DFT results

HSE06 gives a Zr atom (bonded to 6 O at 2.01 to 2.18 Å; 2.7 Å from the defect's centre; 3.0 Å into the amorphous ZrO2 from the interface) at interstitial H (charge +1; 4.1 Å into the amorphous ZrO2 from the interface) in a stack of all-amorphous ZrO2-on-Al2O3 stack (remark: one small model of the interface) a ground-state IAO charge of Zr of 1.60 e.